{"formula": "Zr3PtS4Te4", "sg": "Pm", "xc": "rev-vdW-DF2", "density of states within about 0.4 eV of the Fermi level [states/eV per atom]": 0.219}
{"formula": "GaB6As", "sg": "C2", "case": "V_B^{×} center (site 12 of 12), 32-atom cell", "xc": "r2SCAN", "density of states within about 0.4 eV of the Fermi level [states/eV per atom]": 0.094}
{"formula": "NaAgSn", "sg": "P63/mmc", "case": "Al_Sn center, 1 in 12", "xc": "PBE", "density of states within about 0.4 eV of the Fermi level [states/eV per atom]": 0.378}
{"formula": "Si2CGe", "sg": "P63mc", "case": "Ga_Si center (3-fold site), 25% Ga", "xc": "PBEsol", "density of states within about 0.4 eV of the Fermi level [states/eV per atom]": 0.161}
{"formula": "Ga5AlAs3Sb3", "sg": "R3", "xc": "PBE", "density of states within about 0.4 eV of the Fermi level [states/eV per atom]": 0.036}
{"formula": "Ti2Ni2GeSi", "sg": "Pmn21", "xc": "r2SCAN", "density of states within about 0.4 eV of the Fermi level [states/eV per atom]": 0.503}
{"formula": "GaAlNAs", "sg": "P3m1", "case": "P_As center, 1 in 9", "xc": "PBE", "density of states within about 0.4 eV of the Fermi level [states/eV per atom]": 0.130}
{"formula": "CaHfNi10", "sg": "P6/mmm", "xc": "PBE", "density of states within about 0.4 eV of the Fermi level [states/eV per atom]": 1.090, "spin polarisation near the Fermi level [%]": -27.32, "largest spin moment on one atom [μB]": 0.344}
{"formula": "Ge2Ti2Te5", "sg": "P-3m1", "case": "Al_Ge center, 25% Al", "xc": "MS2", "remark": "doubtful", "density of states within about 0.4 eV of the Fermi level [states/eV per atom]": 0.665}
{"formula": "Pt4Se5Te3", "sg": "P3m1", "case": "Cl_Te center (site 1 of 3), 1 in 9", "xc": "optB88-vdW", "density of states within about 0.4 eV of the Fermi level [states/eV per atom]": 0.336}
{"formula": "WC-type TaC", "sg": "P-6m2", "xc": "PBEsol", "density of states within about 0.4 eV of the Fermi level [states/eV per atom]": 0.740}
{"formula": "SnGe", "sg": "Fmmm", "case": "neutral C interstitial, under +3% of biaxial strain in the (001) plane, 36-atom cell", "xc": "PBE", "density of states within about 0.4 eV of the Fermi level [states/eV per atom]": 0.434}